Simulation summary

Task: estimate the LDA result for Mg2LaSi2 in P4/mmm.
Answer: density of states within about 0.2 eV of the Fermi level 0.337 states/eV per atom

Task: estimate the r²SCAN result for VIr<sub>2</sub>Rh in P4/mmm, #123 (+1% (110) biaxial strain).
Answer: density of states within about 0.2 eV of the Fermi level 0.493 states/eV per atom, mean Fermi velocity 5.187 10⁵ m/s, energy relative to the unstrained cell 5.987 meV/atom and mean in-plane stress, positive in tension 6.833 GPa

Task: estimate the HSE06 result for Mg<sub>3</sub>Ca in Pm-3m, #221.
Answer: volume 27.5 Å³/atom

Task: estimate the HSE06 result for PdNi<sub>2</sub>Ga in P4/mmm, #123 (ε<sub>biax</sub> = +1.6% in the (110) plane, all other strains zero) (remark: doubtful: it relaxed to a cell whose proportions differ from the given one's by over 8%).
Answer: magnetic moment 0.35 μB/atom

Task: estimate the r²SCAN result for Ga<sub>4</sub>Al<sub>3</sub>N<sub>7</sub> in R3m, #160.
Answer: electron effective mass 0.25 m_e

Q: What does SevenNet-0 (machine-learned potential) give for InGa<sub>3</sub>P<sub>3</sub>Sb in R3m, #160?
A: The volume is 24.2 Å³/atom.

Q: What does PET-MAD-S 1.6 (machine-learned potential) give for SrN<sub>6</sub> in Fddd, #70?
A: The formation energy is -0.28 eV/atom.
Experimentally, it has a formation enthalpy of 1.7 kcal/mol, or 0.0105 eV/atom.

Q: What does SevenNet-0 (machine-learned potential) give for Sc<sub>2</sub>Zr<sub>2</sub>Ag in I4/mmm, #139?
A: The elastic constant C44 is 15.76 GPa, the Poisson's ratio (Hill average) is 0.402, the longitudinal speed of sound in a polycrystal is 4.053 km/s, the transverse speed of sound in a polycrystal is 1.641 km/s and the elastic Debye temperature is 195.7 K.

Task: estimate the r²SCAN result for SrMgSSe in R3m.
Answer: density 3.886 g/cm³, mean distance to the nearest neighbour 2.804 Å, lattice constant a 4.067 Å, lattice constant c 19.96 Å and mean distance from the Mg site to its 6 nearest neighbours 2.757 Å

Task: estimate the r²SCAN result for CaLaIrCu in Amm2.
Answer: volume 23.5 Å³/atom

Q: What does HSE06 give for ordered ScP<sub>0.25</sub>As<sub>0.75</sub> in Cmmm, #65 (uniaxial ε_[010] = +3%, ε<sub>⊥</sub> = 0)?
A: The calculated band gap is 0.00 eV.

Q: What does HSE06 give for Zr<sub>2</sub>TiNbGe<sub>2</sub> in P-4m2, #115?
A: The density of states within about 0.4 eV of the Fermi level is 0.431 states/eV per atom, the highest zone-centre vibration of the computed cell is 335.8 cm⁻¹ and the energy of mixing from ZrTiGe and ZrNbGe in the P4/nmm structure is -17.64 meV/atom.

Q: What does SevenNet-l3i5 (machine-learned potential) give for Pb<sub>2</sub>ZnS<sub>3</sub> in C2/m, #12?
A: The shear modulus (Hill average) is 15.27 GPa, the Young's modulus (Hill average) is 39.78 GPa, the Poisson's ratio (Hill average) is 0.303, the longitudinal speed of sound in a polycrystal is 2.887 km/s, the transverse speed of sound in a polycrystal is 1.536 km/s and the elastic Debye temperature is 175.6 K.

Task: estimate the HSE06 result for TaRu5Si4 in P4/mmm (+1.5% biaxial strain in the (110) plane, other dimensions held).
Answer: density of states within about 0.2 eV of the Fermi level 0.300 states/eV per atom and mean in-plane stress, positive in tension 8.278 GPa

Q: What does PBEsol give for MgYAg<sub>2</sub> in Fm-3m, #225?
A: The calculated band gap is 0.00 eV.

Task: estimate the HSE12s result for ScAlCO in P6<sub>3</sub>mc, #186.
Answer: calculated smallest direct gap 3.542 eV

Q: What does PBEsol give for Cs<sub>2</sub>KRbAu<sub>4</sub>Se<sub>4</sub> in Imm2, #44 (uniaxial ε_[100] = +2%, ε<sub>⊥</sub> = 0) (remark: without LO-TO splitting)?
A: The highest zone-center phonon is 235 cm-1.

Task: estimate the PBEsol result for V<sub>3</sub>Co<sub>2</sub>Ir in C2/m, #12.
Answer: volume 12.0 Å³/atom

Q: What does HSE06 give for MoNbRuCu in P2/m, #10 (using the TaNbRuCu cell parameters)?
A: The calculated band gap is 0.00 eV.

Task: estimate the SevenNet-0 (machine-learned potential) result for Be<sub>2</sub>HgZnTe<sub>4</sub> in P3m1, #156.
Answer: volume 27.5 Å³/atom

Task: estimate the PET-OMAD-S (machine-learned potential) result for GaAl<sub>3</sub>N<sub>3</sub>As in P3m1, #156 (-2.4% (0001) biaxial strain).
Answer: volume 12.8 Å³/atom

Q: What does LDA give for MgGa<sub>2</sub>SiN<sub>4</sub> in I-42m, #121?
A: The volume is 10.7 Å³/atom.

Task: estimate the PBEsol result for Ca<sub>3</sub>GeF<sub>2</sub> in Cmcm, #63.
Answer: volume 21.1 Å³/atom

Task: estimate the r²SCAN result for Au<sub>4</sub>Sc in I4/m, #87.
Answer: resistivity at 300 K 11.1 μΩ cm

Q: What does PBEsol give for ZnAsP in Cm, #8?
A: The mean distance from the Zn site to its 12 nearest neighbours is 3.026 Å.

Task: estimate the r²SCAN result for Mg<sub>4</sub>RhAu in P4/mmm, #123.
Answer: density 6.198 g/cm³, mean distance to the nearest neighbour 2.745 Å, lattice constant a 3.273 Å, lattice constant c 9.930 Å and mean distance from the Au site to its 8 nearest neighbours 2.794 Å

Task: estimate the LDA result for PdSnF<sub>6</sub> in R-3m, #166.
Answer: hole mass (harmonic mean over directions) 1.488 m_e

Q: What does LDA give for KInO<sub>2</sub> in P-3m1, #164?
A: The formation energy is -1.92 eV/atom.

Task: estimate the LDA result for TiP2O6F2 in P-3 (remark: without LO-TO splitting).
Answer: highest zone-center phonon 1112 cm-1

Q: What does PBEsol give for CaPdAu in Imma, #74?
A: The density of states within about 0.2 eV of the Fermi level is 0.313 states/eV per atom, the shear modulus (Hill average) is 43.39 GPa, the Young's modulus (Hill average) is 114.5 GPa, the Drude plasma energy (mean over directions) is 4.087 eV, the resistivity times mean free path, ρλ (mean over directions) is 20.14 10⁻¹⁶ Ω m² and the Poisson's ratio (Hill average) is 0.319.

Task: estimate the Stillinger-Weber (force field) result for Cd<sub>2</sub>ZnTe<sub>3</sub> in P3m1, #156.
Answer: volume 31.9 Å³/atom

Q: What does PBEsol give for Cs<sub>2</sub>HfF<sub>6</sub> in P-3m1, #164 (remark: without LO-TO splitting)?
A: The highest zone-center phonon is 572 cm-1.